First-principles data

1. clean Si(001) 2×1, reaction AsH2C(CH3)3(g) → AsHC(CH3)3* + H* (dissociative adsorption) at neighbouring atoms of two dimers in one row (bare Si and bare Si), 2.36 nm² cell: RPBE//r2SCAN+rVV10 (remark: not checked against measurements) reactant adsorption energy (negative if bound) -0.57 eV